Within transition-state theory on HSE06-D3(BJ)//r²SCAN+rVV10 with a CCSD(T) cluster correction, the etch step (*Si)SiCl3 + Cl(g) → *Si• + SiCl4(g) (Cl• breaking the last Si-Si back bond; once the site has reacted with 2 Cl2) on Si(100)-(2×1), with one Cl on each dimer atom (1.18 nm² cell) (remark: this method missed its lab check on barriers; includes the strain of a crowded layer; semilocal DFT tends to lower or remove radicals' barriers) is found to have a log10 of the unimolecular rate constant in s⁻¹ at 25 °C, adsorbed state to transition state of 2.0.